{"formula": "Ra(IO3)2", "sg": "C2/c", "xc": "GGA-PBE", "ρ_calc [g/cm3]": 5.08, "atomisation energy per atom [eV/atom]": 3.54}
{"formula": "LiGePS", "sg": "Pca21", "xc": "r²SCAN", "formation energy per atom [eV/atom]": -0.67}